Within DFT-HSE06, Ba2GeS4 (Pnma) is found to have a computed E_gap of 3.38 eV.

Within DFT-r2SCAN, K2MoN12Nb2Si6 (P-62m, #189) is found to have a ΔHf of -1.10 eV atom⁻¹.

NaLu6Sn2N9 (P-31m) was studied in r2SCAN+rVV10, where its modulus of elasticity in shear equals 128 GPa and its elastic modulus (E) equals 311 GPa.

CdZnSi2As2P2 (P1) (carriers: holes) was studied in PBEsol, with HSE06's band energies, where its hole weighted mobility μw (mobility × DOS mass^(3/2)) equals 140 cm2/V·s, its hole transport relaxation time τh equals 91 fs and its hole DOS effective mass from the HSE06 band structure equals 0.51 m0.